Calculated properties

1. SnGe3O8 in C2/m: mBJ electron band mass 0.29 m_0